Simulation summary

crystal	space group	system	method	linear-elastic shear modulus [GPa]
PtAl2	Fm-3m	fluorite-type structure, in shear on (111) along [11-2], other stresses relaxed	r2SCAN	40
HfN	Fm-3m	fully relaxed (111)[11-2] shear deformation	r2SCAN	199
Ni2Si	Pnma	Co2Si-type, b < a < c, (101)[010] shear, all other stress components relaxed	r2SCAN	77